Within RPBE//rev-vdW-DF2, HCHO adsorbed on the (0001) surface of ruthenium precovered with 0.6 p-cymene per nm² (1.59 nm² cell, cymene: p-cymene) (remark: the same calculation in rev-vdW-DF2 missed its lab check on clean surfaces; the clean surface's cell may differ in width) is found to have a change in adsorption energy relative to the clean surface (positive = weaker binding) of 0.04 eV. CH2OH adsorbed on Mo(110) precovered with 1.7 C6H6 per nm² (1.75 nm² cell) was studied in RPBE//rev-vdW-DF2 (remark: the same calculation in rev-vdW-DF2 missed its lab check on clean surfaces; the clean surface's cell may differ in width), where its change in adsorption energy relative to the clean surface (positive = weaker binding) equals 0.22 eV.